Calculations on monoclinic ZrO2 (P21/c) alloyed with Y and Nb at 6.25% and 6.25% of the metal sites, respectively (clamped to the polar phase's (001) plane at 0% biaxial strain, in its own lowest orientation, one quasi-random Zr28Y2Nb2O64 cell) with r²SCAN+rVV10 yield a mean Bader charge of Y of 2.24 e, a mean Bader charge of Zr of 2.68 e, a mean Bader charge of Nb of 2.88 e and a mean Bader charge of O of -1.33 e.

With r²SCAN+rVV10, we obtain for Y-substituted polar orthorhombic HfO2 with Y on 6.25% of cation sites and 1.56% of the O sites vacant to compensate it ((001) film at -2% biaxial strain, one quasi-random Hf30Y2O63 cell) a mean Bader charge of Y of 2.23 e, a mean Bader charge of Hf of 2.72 e and a mean Bader charge of O of -1.37 e.

With r²SCAN+rVV10, we obtain for monoclinic (P21/c) ZrO2 with Y on 12.5% of the cation sites and compensating vacancies on 3.12% of the O sites (stress-free, one quasi-random Zr28Y4O62 cell) a mean Bader charge of Y of 2.24 e, a mean Bader charge of Zr of 2.67 e and a mean Bader charge of O of -1.35 e.

With r²SCAN+rVV10, we obtain for the antipolar Pbca phase of Hf0.5Zr0.5O2 with Y substituted on 6.25% of the cation sites and 1.56% of the O sites vacant for charge compensation (clamped to the polar phase's (001) plane at -2% biaxial strain, in its own lowest orientation, one quasi-random Hf15Zr15Y2O63 cell) a mean Bader charge of Y of 2.23 e, a mean Bader charge of Hf of 2.73 e, a mean Bader charge of Zr of 2.68 e and a mean Bader charge of O of -1.36 e.

With r²SCAN+rVV10, we obtain for (Y, Ta)-codoped t-HfO2 (P42/nmc) with dopants on 6.25% and 6.25% of cation sites, respectively (clamped to the polar phase's (001) plane at 0% biaxial strain, in its own lowest orientation, one quasi-random Hf28Y2Ta2O64 cell) (remark: the tetragonal cell is distorted, and is tetragonal only on average) a mean Bader charge of Y of 2.26 e, a mean Bader charge of Hf of 2.74 e, a mean Bader charge of Ta of 3.01 e and a mean Bader charge of O of -1.36 e.

Calculations on P21/c monoclinic HfO2 with 3.12% Y and 3.12% Gd cation-site substitution and 1.56% compensating O-site vacancies (stress-free, one quasi-random Hf30YGdO63 cell) with r²SCAN+rVV10 yield a mean Bader charge of Y of 2.24 e, a mean Bader charge of Hf of 2.72 e, a mean Bader charge of Gd of 2.17 e and a mean Bader charge of O of -1.36 e.

With r²SCAN+rVV10, we obtain for monoclinic ZrO2 (P21/c) alloyed with Y and Nb at 6.25% and 6.25% of the metal sites, respectively (stress-free, one quasi-random Zr28Y2Nb2O64 cell) a mean Bader charge of Y of 2.24 e, a mean Bader charge of Zr of 2.68 e, a mean Bader charge of Nb of 2.88 e and a mean Bader charge of O of -1.33 e.

Calculations on antipolar orthorhombic (Pbca) HfO2 with Y on 6.25% of the cation sites, compensating vacancies on 1.56% of the O sites and uncompensated vacancies on 1.56% of the O sites (stress-free, one quasi-random Hf30Y2O62 cell) with r²SCAN+rVV10 yield a mean Bader charge of Y of 2.25 e, a mean Bader charge of Hf of 2.68 e and a mean Bader charge of O of -1.37 e.

Calculations on polar orthorhombic (space group No. 29) ZrO2 co-substituted with Y (6.25% of cation sites) and Ga (6.25% of cation sites) plus compensating O-site vacancies (3.12% of O sites) (stress-free, one quasi-random Zr28Y2Ga2O62 cell) with r²SCAN+rVV10 yield a mean Bader charge of Y of 2.26 e, a mean Bader charge of Zr of 2.68 e, a mean Bader charge of Ga of 2.00 e and a mean Bader charge of O of -1.35 e.

With r²SCAN+rVV10, we obtain for polar orthorhombic (space group No. 29) ZrO2 co-substituted with Y (3.12% of cation sites) and Sc (3.12% of cation sites) plus compensating O-site vacancies (1.56% of O sites) (stress-free, one quasi-random Zr30YScO63 cell) a mean Bader charge of Y of 2.25 e, a mean Bader charge of Zr of 2.69 e, a mean Bader charge of Sc of 2.10 e and a mean Bader charge of O of -1.35 e.

With r²SCAN+rVV10, we obtain for Y-substituted polar orthorhombic HfO2 with Y on 12.5% of cation sites and 3.12% of the O sites vacant to compensate it (stress-free, one quasi-random Hf28Y4O62 cell) a mean Bader charge of Y of 2.25 e, a mean Bader charge of Hf of 2.72 e and a mean Bader charge of O of -1.37 e.

Calculations on monoclinic (P21/c) Hf0.5Zr0.5O2 with Y on 12.5% of the cation sites and compensating vacancies on 3.12% of the O sites (clamped to the polar phase's (001) plane at 0% biaxial strain, in its own lowest orientation, one quasi-random Hf14Zr14Y4O62 cell) with r²SCAN+rVV10 yield a mean Bader charge of Y of 2.24 e, a mean Bader charge of Hf of 2.71 e, a mean Bader charge of Zr of 2.67 e and a mean Bader charge of O of -1.36 e.

Calculations on tetragonal (P42/nmc) Hf0.5Zr0.5O2 with Y on 6.25% of the cation sites, Gd on 6.25% of the cation sites and compensating vacancies on 3.12% of the O sites (stress-free, one quasi-random Hf14Zr14Y2Gd2O62 cell) with r²SCAN+rVV10 (remark: the tetragonal cell is distorted, and is tetragonal only on average; nearer to cubic than to tetragonal) yield a mean Bader charge of Y of 2.26 e, a mean Bader charge of Hf of 2.73 e, a mean Bader charge of Zr of 2.70 e, a mean Bader charge of Gd of 2.21 e and a mean Bader charge of O of -1.37 e.

Calculations on monoclinic (P21/c) HfO2 with Y on 3.12% of cation sites and F on 1.56% of anion sites (stress-free, one quasi-random Hf31YO63F cell) with r²SCAN+rVV10 yield a mean Bader charge of Y of 2.25 e, a mean Bader charge of Hf of 2.72 e, a mean Bader charge of O of -1.36 e and a mean Bader charge of F of -0.81 e.

With r²SCAN+rVV10, we obtain for Y-substituted polar orthorhombic ZrO2 with Y on 6.25% of cation sites and 1.56% of the O sites vacant to compensate it (clamped to the polar phase's (001) plane at 0% biaxial strain, in its own lowest orientation, one quasi-random Zr30Y2O63 cell) a mean Bader charge of Y of 2.24 e, a mean Bader charge of Zr of 2.69 e and a mean Bader charge of O of -1.35 e.

With r²SCAN+rVV10, we obtain for orthorhombic antipolar ZrO2 (space group No. 61, Pbca) containing yttrium on 6.25% and tantalum on 6.25% of its cation sites (clamped to the polar phase's (001) plane at -2% biaxial strain, in its own lowest orientation, one quasi-random Zr28Y2Ta2O64 cell) a mean Bader charge of Y of 2.25 e, a mean Bader charge of Zr of 2.69 e, a mean Bader charge of Ta of 3.04 e and a mean Bader charge of O of -1.34 e.

With r²SCAN+rVV10, we obtain for vacancy-compensated Y-doped HfO2 (monoclinic, P21/c) with 12.5% Y on cation sites and 3.12% vacancies on O sites (clamped to the polar phase's (111) plane at +2% biaxial strain, in its own lowest orientation, one quasi-random Hf28Y4O62 cell) a mean Bader charge of Y of 2.24 e, a mean Bader charge of Hf of 2.71 e and a mean Bader charge of O of -1.37 e.

With r²SCAN+rVV10, we obtain for the antipolar Pbca polymorph of Hf0.5Zr0.5O2 containing 6.25% yttrium in its cation sublattice and 3.12% fluorine in its anion sublattice (stress-free, one quasi-random Hf15Zr15Y2O62F2 cell) a mean Bader charge of Y of 2.26 e, a mean Bader charge of Hf of 2.73 e, a mean Bader charge of Zr of 2.69 e, a mean Bader charge of O of -1.36 e and a mean Bader charge of F of -0.82 e.

With r²SCAN+rVV10, we obtain for tetragonal (P42/nmc) Hf0.5Zr0.5O2 with Y on 3.12% of the cation sites and Ta on 3.12% of the cation sites (stress-free, one quasi-random Hf15Zr15YTaO64 cell) a mean Bader charge of Y of 2.26 e, a mean Bader charge of Hf of 2.74 e, a mean Bader charge of Zr of 2.70 e, a mean Bader charge of Ta of 3.00 e and a mean Bader charge of O of -1.36 e.

With r²SCAN+rVV10, we obtain for polar orthorhombic (Pca21) HfO2 with Y on 6.25% of the cation sites, Ce on 3.12% of the cation sites and compensating vacancies on 1.56% of the O sites (stress-free, one quasi-random Hf29Y2CeO63 cell) a mean Bader charge of Y of 2.25 e, a mean Bader charge of Hf of 2.73 e, a mean Bader charge of Ce of 2.37 e and a mean Bader charge of O of -1.36 e.